First-principles data

Formula & Space group & System & Theory & Elastic strain energy [meV atom⁻¹] & Uniaxial normal stress (compression negative) [GPa] \\
\hline
ZrHfBa$_2$O$_6$ & Fm-3m, #225 & ε = +3% along [110], all other strain components zero & PET-OMAD-S+D3(BJ) (machine-learned potential) & 11.18 & 8.148 \\